Q: What does mBEEF give for a neutral W vacancy in TiWB2 (Amm2) (28-atom cell)?
A: The density of states within about 0.4 eV of the Fermi level is 0.283 states/eV per atom.

Task: estimate the HSE06 result for LaNi4B (P-31m).
Answer: density of states within about 0.4 eV of the Fermi level 0.331 states/eV per atom

Q: What does OFR2 give for neutral Si_{Ga} in Ca₂Ir₂GaSi (P4mm) (supercell size: 24 atoms)?
A: The density of states within about 0.4 eV of the Fermi level is 0.422 states/eV per atom.

Q: What does PBEsol give for a neutral Zr vacancy (site 1 of 3) in Hf2Zr4CN5 (Pmmm) (48-atom cell)?
A: The density of states within about 0.4 eV of the Fermi level is 0.278 states/eV per atom.